First-principles data

## a Si dangling bond (backed by three O) with added OH near the interface of SiO2 on Si(001), 3.1 Å into the amorphous SiO2 from interface 1
HISS results
remark: one site in one model; the site was built around H, so may be tight; a lower structure may be missing; not checked against measurements
passivation reaction energy (negative if exothermic) exchanging atoms with O2 molecules and H2 molecules (Fermi level at mid-gap of Si): -6.02 eV
passivation reaction energy (negative if exothermic) from H2O, releasing 1/2 H2 (Fermi level at mid-gap of Si): -3.26 eV